At the revTPSS level, 4H-Ag in P63/mmc (started as P63/mmc) (remark: doubtful: it includes the strain energy of another functional's geometry) shows a relative energy E_rel (reference: R-3m structure) of -1.46 meV atom⁻¹.

According to rev-vdW-DF2, Sb in P63/mmc, #194 (remark: doubtful) has a relative energy E_rel (reference: R-3m structure) of 199.8 meV atom⁻¹.

At the LDA level, CaSi2 in Fm-3m, #225 (remark: doubtful: it includes the strain energy of another functional's geometry) shows a relative energy E_rel (reference: R-3m structure) of 852.4 meV atom⁻¹.

At the WC level, ZnMg3O4 in P4/mmm, #123 (remark: doubtful: it includes the strain energy of another functional's geometry) shows a relative energy E_rel (reference: R-3m structure) of -2.64 meV atom⁻¹.

At the GGA-PBE level, HfTaO4 in P21/c shows a relative energy E_rel (reference: R-3m structure) of -136.1 meV atom⁻¹.

At the MACE-MPA-0 (machine-learned potential) level, NaBiS2 in I41/amd shows a relative energy E_rel (reference: R-3m structure) of 26.68 meV atom⁻¹.